Q: What does r²SCAN give for BS [P6_3mc] (remark: doubtful: it includes the strain energy of another functional's geometry)?
A: The relative energy E_rel (reference: R-3m structure) is 963.6 meV atom⁻¹.

Task: estimate the RPA@r2SCAN result for Hf4Mo [C2/m].
Answer: relative energy E_rel (reference: R-3m structure) -2.60 meV atom⁻¹

Task: estimate the MACE-MPA-0 (machine-learned potential) result for ZrTe2 [Pa-3] (remark: doubtful: it includes the strain energy of another functional's geometry).
Answer: relative energy E_rel (reference: R-3m structure) 281.8 meV atom⁻¹

Q: What does PBEsol+D3(BJ) give for SeS2 [P-3m1]?
A: The relative energy E_rel (reference: R-3m structure) is -12.07 meV atom⁻¹.

Task: estimate the LDA result for ordered Mg0.5Cd0.5Cl [C2/m] (remark: doubtful: it includes the strain energy of another functional's geometry).
Answer: relative energy E_rel (reference: R-3m structure) -12.16 meV atom⁻¹

Task: estimate the WC result for Na5InF8 [R-3m] (C2/m starting geometry) (remark: doubtful: it includes the strain energy of another functional's geometry).
Answer: relative energy E_rel (reference: R-3m structure) 0.04 meV atom⁻¹

Task: estimate the r²SCAN result for pyrite-type MnTe2 (remark: doubtful: it includes the strain energy of another functional's geometry).
Answer: relative energy E_rel (reference: R-3m structure) 20.11 meV atom⁻¹

Task: estimate the LDA result for CuPt-ordered InGaSb2 [R3m].
Answer: relative energy E_rel (reference: R-3m structure) -125.5 meV atom⁻¹

Q: What does r²SCAN give for PdSe [P63mc] (remark: doubtful: it includes the strain energy of another functional's geometry)?
A: The relative energy E_rel (reference: R-3m structure) is 123.2 meV atom⁻¹.

Q: What does LDA give for VO [P63mc] (remark: doubtful: it includes the strain energy of another functional's geometry)?
A: The relative energy E_rel (reference: R-3m structure) is 4.60 meV atom⁻¹.

Task: estimate the HSE06 result for BSe [P6_3/mmc] (remark: doubtful: it includes the strain energy of another functional's geometry).
Answer: relative energy E_rel (reference: R-3m structure) 1357 meV atom⁻¹

Task: estimate the PBEsol+D3(BJ) result for Na2O [P6_3mc] (remark: doubtful: it includes the strain energy of another functional's geometry).
Answer: relative energy E_rel (reference: R-3m structure) -20.94 meV atom⁻¹

Task: estimate the LDA result for TaS2 [Pa-3] (remark: doubtful: it includes the strain energy of another functional's geometry).
Answer: relative energy E_rel (reference: R-3m structure) 394.5 meV atom⁻¹

Task: estimate the r2SCAN+D3(BJ)-ATM result for SrIn [P6_3/mmc].
Answer: relative energy E_rel (reference: R-3m structure) 61.39 meV atom⁻¹

Q: What does HSE06 give for NiTe2 [P6_3/mmc] (remark: doubtful: it includes the strain energy of another functional's geometry)?
A: The relative energy E_rel (reference: R-3m structure) is 95.18 meV atom⁻¹.

Q: What does WC give for MgHf2N [R3m] (remark: doubtful: it includes the strain energy of another functional's geometry)?
A: The relative energy E_rel (reference: R-3m structure) is 7.26 meV atom⁻¹.